When the reaction Al* + N2H4(g) → Al(N2H4)* at the added Al atom (originally bonded to 5 F) on (01$\bar{1}$2) face of α-AlF$_3$ after addition of one AlF$_3$ formula unit (1.92 nm² cell) is calculated with rev-vdW-DF2//r2SCAN+rVV10 (remark: not checked against measurements; a state may be metastable), the energy of reaction for ligand uptake is -2.09 eV.
We ran r2SCAN+rVV10 on W at the coincidence interface of Ir(111) with two sheets of graphene (one solute atom per 0.83 nm², matched at 13:16 surface cells, rotated by 13.9°, graphene strained by -0.5% and -0.5%) (remark: not checked against measurements; an idealized interface, with no sites tried inside the graphene) and found that its solute segregation energy to the lowest-energy site from a substitutional site in bulk Ir (negative if bound) is -0.40 eV.
We ran r2SCAN meta-GGA on a Zn atom (with a share of the trapped electrons; neighbours O at 1.92 and 1.95 Å; nearest metal Zn at 2.48 Å; 1.55 Å from the defect) at an O vacancy (charge 0; the missing O was bonded to 4 Zn; nearest metals Zn at 1.5 Å, Zn at 1.5 Å, Zn at 1.9 Å, Zn at 2.4 Å and Zn at 3.4 Å) in amorphous Ga-Zn oxide (Ga:Zn = 1:5) (remark: not checked against measurements; a learned potential made the glass; with the core hole its sign may differ) and found that its initial-state chemical shift of the Zn 1s binding energy from its mean in the defect-free film is 1.24 eV and its defect-induced initial-state shift in the Zn 1s binding energy of the same atom is 0.58 eV.
When NH$_3$-assisted hydrolysis of the Si-H bond in SiH$_2$(GeH$_3$)-H, a SiGe cluster model, in water (3 further explicit waters, etchant at 1 mol/L, associative path) is calculated with ωB97M-V/SMD//B3LYP-D4 (remark: this method missed its lab check), the ΔG‡ at 25 °C (maximum rise in G from the reactants or any prior minimum) is 97.7 kJ/mol, the per-bond log10 TST rate (rate in s⁻¹) for 1 M etchant at T = 25 °C is -4.3 and the log_10 of the per-bond second-order Eyring rate constant (M⁻¹ s⁻¹) at 25 °C in the dilute limit is -4.3.
When InAlP$_2$ in space group P-4m2 doped to 1.4×10²¹ cm⁻³ with Ge on the P sublattice (6.25% of sites) (ordered alloy, periodic array of neutral dopants, at the undoped r2SCAN lattice, no spin-orbit coupling) is calculated with TASK on r2SCAN geometries (remark: not checked against measurements; its carriers are neither clearly free nor bound), the host-core-aligned shift of the conduction band minimum (CBM) with doping is 0.047 eV, the conduction-band-edge spectral weight after doping is 99 %, the Ge character at the bottom of the conduction band is 1.6 % and the minority-spin CBM minus majority-spin CBM is 0.022 eV.
When a Zn atom (neighbours O at 2.01, 2.04, 2.05 and 2.13 Å; H at 1.76 Å; nearest metal Zn at 2.78 Å; 1.76 Å from the defect) at an O vacancy holding one H (charge +1; as H on metal; the missing O was bonded to 1 In and 3 Zn; nearest metals Zn at 1.8 Å, Zn at 2.0 Å, In at 2.4 Å, Zn at 2.5 Å and Zn at 3.0 Å) in amorphous oxide of In and Zn in the atomic ratio 1:3 is calculated with r2SCAN meta-GGA (remark: not checked against measurements; a learned potential made the glass; without the cell's charged background, about 0.2 eV higher per unit of positive charge; with the core hole its sign may differ), the initial-state chemical shift of the Zn 1s binding energy from its mean in the defect-free film is 0.41 eV and the defect-induced initial-state shift in the Zn 1s binding energy of the same atom is 0.82 eV.
We ran transition-state theory with Eckart tunneling on ωB97M-V//ωB97X-D3(BJ) on the gas-phase protolysis WH(NH2)Cp2 + NH3 → W(NH2)2Cp2 + H2 (remark: this method missed its lab check on rates) and found that its log10 of the ratio of reaction rate to collision rate at 100 °C in the high-pressure limit is -29.2, its log10 of the ratio of reaction rate to collision rate at 200 °C in the high-pressure limit is -24.0, its log10 of the ratio of reaction rate to collision rate at 300 °C in the high-pressure limit is -20.6 and its log10 of the ratio of reaction rate to collision rate at 400 °C in the high-pressure limit is -18.1.
We ran rev-vdW-DF2 on an ordered monolayer of the alcohol C18H38O (R-OH → RO* + H*, R = octadecyl, H* on a surface anion) on uncoated MgO(100) substrate (3.79 molecules per nm², 1 per cell) (remark: this kind of calculation missed its lab check; protons moved, so the layer isn't quite the equation's product) and found that its SAM thickness (uncoated surface's top atom to molecules' top atom, H atoms excluded) is 17.2 Å.
When an O atom (bonded to 2 Ga and 2 Zn; 3.20 Å from the defect) at interstitial H (charge +1; as a hydroxyl; nearest metals Zn at 2.3 Å, Zn at 2.5 Å, Zn at 2.5 Å, Zn at 2.6 Å and Ga at 2.8 Å) in amorphous phase of In-Ga-Zn-O with 2:1:3 cation stoichiometry is calculated with r2SCAN meta-GGA (remark: such values missed their lab check; a learned potential made the glass; the sign means little, as η is near 1), the C_Q(¹⁷O) is -2.83 MHz and the quadrupolar asymmetry parameter η$_Q$ is 0.95.
We ran RPBE//r2SCAN+rVV10 on the reaction AsH3(g) + Cl* → AsH2* + HCl(g) (exchange with a surface group; the molecule's H atom bonds to the surface group's Cl atom, and the rest of the molecule stays on the surface) at a surface In atom on otherwise clean InP(111)A-(2×2) (a neighbouring P bears H, 1.80 nm² cell) (remark: not checked against measurements) and found that its E$_{ads}$ of the unreacted molecule (negative = bound) is -0.07 eV, its energy change on going from the separated reactants to the separated products is 0.94 eV, its ΔE$_{rxn}$ from the separated reactants to the adsorbed products, prior to desorption is 0.87 eV and its product desorption energy is 0.06 eV.
We ran HSE06 hybrid DFT on the complex formed by an interstitial H atom and a substitutional Al impurity at the Y site in cubic Y$_2$O$_3$ (charge +2, spin 1/2, on the Y site with 6 O at a mean 2.28 Å, about C1 symmetry, nucleus: Y with 6 O at 2.19 to 2.41 Å, 2.32 Å from the atom with the most spin) (remark: the isotropic part lacks core polarization) and found that its ⁸⁹Y isotropic hyperfine coupling constant is 5.43 MHz and its ⁸⁹Y dipolar hyperfine coupling constant T (A∥ = A$_{iso}$ + 2T) is 0.22 MHz.
We ran HSE06 on r2SCAN geometries on wurtzite CdSe (P63mc) with Br on 2.78% of the Se sites (4.9×10²⁰ cm⁻³) (periodic array of neutral dopants, at the undoped r2SCAN+rVV10 lattice, no spin-orbit coupling) (remark: this method missed its lab check) and found that its ΔE$_{BM}$ (pristine host, rigid-band model, equal electron density) is 1.262 eV, its optical effective mass of the undoped host in the rigid-band approximation at the same electron concentration is 0.315 m0 and its unscreened plasma energy E$_p$ for an equal density of conduction electrons in the frozen band structure of the undoped crystal is 1.46 eV.
When an O vacancy close to the o-HfO$_2$(100)/a-SiO$_2$ heterointerface (0.3 Å into the orthorhombic HfO2 from interface 2, at a site bonded to 2 Hf + 1 Si) is calculated with TASK (remark: one site in one model; a nearby site is lower; a lower state of another sort isn't counted; the same calculation in HSE06 missed its lab check), the defect effective U parameter centered on charge state 0 is 2.78 eV.
When the first transition state in the aqueous cleavage of the Zn-O bond of Zn(OH)(H2O)2-OIn(OH)2(H2O) (a cluster model of an oxide of In, Ga, Zn or Sn, such as IGZO or ITO) by HF2⁻ (3 further explicit waters, etchant at 1 mol/L, a path on which the metal first binds the new group; at this point: Zn-F forms) is calculated with B3LYP-D4/C-PCM, the angle θ between the incipient bond and the bond to the leaving group (LG) is 83 degrees.
When the complex formed by an interstitial H atom and a substitutional Ge impurity at the Si site in β-Si$_3$N$_4$ (net spin 1 μB at charge 0 and 0 μB at charge -1) is calculated with r2SCAN meta-GGA (remark: it has rearranged away from the named sites; one charge is never the lowest (negative U); such values missed their lab check), the free-to-bound emission linewidth at 0 K (electron capture in charge state 0) is 0.58 eV and the emission linewidth at 0 K for hole capture by the -1 charge state is 0.51 eV.
We ran RPBE on r2SCAN geometries on a substitutional Be impurity at the N site in NbN (space group No. 187) (rich limits set by the pure elements or spontaneous vacancies, ignoring other compounds) (remark: not checked against measurements) and found that its solution energy of Be under Nb-rich conditions, relative to bulk Be is 3.21 eV and its solution energy of Be under N-rich conditions, relative to bulk Be is 5.12 eV.
When Zn$_2$SnO$_4$ (P$_{4122}$) with 3.12% of the Zn atoms replaced by W (7.7×10²⁰ cm⁻³) (periodic array of neutral dopants, site beside 6 O, at the undoped r2SCAN lattice, site symmetry 2, no spin-orbit coupling) is calculated with r2SCAN meta-GGA (remark: the same calculation in HSE06 missed its lab check), the theoretical carrier-induced bandgap shift at matched electron density (undoped host, uniform neutralising background) is -0.010 eV, the absorption-edge blueshift for the pristine host with as many added electrons and a uniform compensating background is 0.955 eV, the electron optical effective mass (undoped host, same electron concentration, jellium background) is 0.398 m0 and the intraband plasma frequency of the pure host at equal electron doping with a homogeneous neutralizing background is 1.63 eV.
When the gas-phase proton-transfer reaction AlCl2F + HCl → AlCl3 + HF is calculated with PW6B95-D3(BJ)//ωB97X-D3(BJ) (remark: the same calculation in ωB97M-V missed its lab check on activation energies; the saddle lies below the separated products), the enthalpy of activation at 298 K (singlet pathway, from separated reactants) is -17.7 kJ/mol.
We ran r2SCAN+rVV10 on bare Ru(10$\bar{1}$0) following sulfur adsorption, 17.4 × 10¹⁴ cm⁻² S added (0.92 nm² cell) (remark: a rebuilt layer, which a real surface needn't reach; from a provisional projection; r2SCAN+rVV10's magnetism here may be an artefact) and found that its mean S-Ru ICOHP for added S bonded to 2 Ru is -4.46 eV and its mean BO(S–Ru) by ICOBI, added S bonded to 2 Ru is 0.82.
We ran r2SCAN ΔSCF on r2SCAN+rVV10 geometries on a surface F atom (bonded to Hf, and to Hf of the adsorbate; 0.4 Å above the adsorbate-free surface's top heavy atom) beside intact adsorbed Hf(NEtMe)4 on fluorinated m-HfO$_2$($\bar{1}$11) at a coverage of 18.3 F atoms nm⁻² (coverage 0.76 per nm²) (remark: its lab check passed, but had no case like this; the surface is metastable, as it has a lower form; a bond of the surface opens) and found that its binding energy E$_b$ of the fluorine 1s level with respect to the vacuum level of the surface without adsorbates (calibrated to one measured line) is 692.01 eV.
When the reaction O-H* + ZnEt2 → O-ZnEt* + C2H6 (first ligand exchange) on hydroxylated β-Ga$_2$O$_3$(010), with 5.8 terminal OH and 5.8 bridging OH per nm² (1.37 nm² cell) is calculated with r2SCAN+rVV10, the zero-point correction to the barrier height measured from the adsorbed reactants is -0.13 eV, the change in zero-point energy from the separated reactants to the transition state is -0.13 eV, the change in zero-point energy upon adsorption, before any reaction is 0.00 eV and the ZPE correction to the reaction energy from separated reactants to separated products is -0.01 eV.
We ran PBEsol on r2SCAN+rVV10 geometries on a ferroelectric Pca2_1 Hf$_{0.5}$Zr$_{0.5}$O$_2$(001) film sandwiched between Ti-terminated TiN(111) electrodes under short-circuit conditions (8 cation planes thick, ordered alloy, rock-salt TiN strained to fit the film, abrupt single-domain model, polarization counted from cubic fluorite, polarized from bottom to top, with one added H atom between cation planes 4 and 5 from the bottom, one per 79 Å², neutral cell) (remark: not checked against measurements; the film became distorted at an interface) and found that its added-H formation energy with H$_2$ at 0 K as reference, no corrections is 1.80 eV.
When the complex formed by a substitutional La impurity at the Zr site and a substitutional Cl impurity at the O site in monoclinic ZrO$_2$ (charge -1, spin 1/2, on the O site with 3 Zr at a mean 2.09 Å, about C1 symmetry, nucleus: O with 4 Zr at 2.13 to 2.30 Å, 3.76 Å from the atom with the most spin) is calculated with r2SCAN on HSE06 geometries, the ¹⁷O NQCC is -0.45 MHz and the net spin within the atom's Voronoi cell is 0.021 electrons.
When In on Mg's site in Mg3CdTe4 (space group P-43m) (an ordered alloy) is calculated with DD-RSH-CAM (remark: a charge may not be stable; this method missed its lab check on levels), the zero-phonon line energy E$_{ZPL}$ for capture of a hole by the defect with charge 0 is 2.63 eV, the d$_{FC}$ (hole capture, initial charge state 0) is 0.47 eV, the average vibrational quantum for hole capture by a center of charge 0 is 18 meV, the lower limit on the Huang–Rhys factor for hole capture by a center of charge 0 is 26.4, the crossing-point barrier for nonradiative multiphonon hole capture by the center in charge state 0 is 2.48 eV and the E$_{em}$ (radiative h⁺ capture, initial charge 0) is 2.16 eV.